According to BEEF-vdW, TlAgSe (P4/nmm) has an enthalpy of formation of -0.3 eV/atom. In the lab, TlAgSe (phase not stated) shows a formation enthalpy of -75.8 kJ/mol (298 K, EMF).

At the DFT-PBEsol level, Au3CoIn2 (P3m1) shows an enthalpy of formation of 0.1 eV/atom.

According to r2SCAN+D3(BJ), C3H7PO2 (P-1) has an enthalpy of formation of -0.4 eV/atom.

According to GAM, Ga2AlB2P5 (R3m) (R3m-ordered, unlike-pair fraction 29%) (remark: doubtful: it includes the strain energy of another functional's geometry) has an enthalpy of formation of 0.0 eV/atom.